{"formula": "Ti3MoC3N", "sg": "R3m", "xc": "r2SCAN meta-GGA", "lattice parameter a [Å]": 3.043, "lattice parameter c [Å]": 29.91, "calculated density [g/cm³]": 6.013, "⟨d_NN⟩ [Å]": 2.144, "minimum distance between any two atoms [Å]": 2.122}
{"formula": "β-CuCNS", "sg": "#160", "case": "rhenium dopant on a copper site, 1 in 8", "xc": "HSE06 hybrid DFT", "lattice parameter a [Å]": 3.818, "lattice parameter c [Å]": 16.64, "average distance from the dopant site to its nearest neighbor [Å]": 2.005, "ΔV/V (per-atom volumes) [%]": -2.297}
{"formula": "WMoS3Se", "case": "antimony dopant on a selenium site in a sheet, 1 in 6", "xc": "r2SCAN meta-GGA", "lattice parameter a [Å]": 3.214, "cell length b [Å]": 5.569, "vertical height h between the lowest and highest atoms [Å]": 3.620, "average distance from the impurity site to the 3 nearest atoms [Å]": 2.773, "per-atom area change ΔA/A_0 [%]": 0.031}
{"formula": "In4Ga2Te3Se3", "sg": "P3m1", "xc": "r2SCAN+D3(BJ)", "lattice parameter a [Å]": 4.091, "lattice parameter c [Å]": 25.55}
{"formula": "monoclinic SnGeO3", "sg": "#14", "case": "aluminum dopant on a germanium site, 1 in 8", "xc": "rVV10", "lattice parameter a [Å]": 6.631, "cell length b [Å]": 9.068, "lattice parameter c [Å]": 5.926, "average distance from the impurity site to the 4 nearest atoms [Å]": 1.783, "ΔV/V (per-atom volumes) [%]": -0.953}
{"formula": "tetragonal Rh2AgZn3", "sg": "#123", "xc": "r2SCAN meta-GGA", "lattice parameter a [Å]": 3.062, "lattice parameter c [Å]": 8.959, "calculated density [g/cm³]": 10.08, "⟨d_NN⟩ [Å]": 2.587, "minimum distance between any two atoms [Å]": 2.542}
{"formula": "BaCo2Ga9", "sg": "P6/mmm", "xc": "r2SCAN meta-GGA", "lattice parameter a [Å]": 7.834, "lattice parameter c [Å]": 3.950}
{"formula": "tetragonal AlP", "sg": "#136", "xc": "r2SCAN meta-GGA", "lattice parameter a [Å]": 6.643, "lattice parameter c [Å]": 3.897}